Pb3Hf2SnO9 [Pm] was studied in r²SCAN, where its average Hf-site bond length (first coordination sphere) equals 2.068 Å.